DFT results

| Compound | Space group | Case | Theory | Result |
|---|---|---|---|---|
| TaMnO3F | Cc | transition: Néel | r2SCAN+U fit to orders | θCW (fit to energies of magnetic configurations) -61 K |
| PtNiTbGe | Pna2_1 | - | PBE | bulk modulus B 127 GPa |
| KCuCl2 | I-42d | - | PBE | net spin moment 0.00 Bohr magnetons per atom |
| TaW2Re | Pnma | - | PBE | ΔEf -0.14 eV per atom |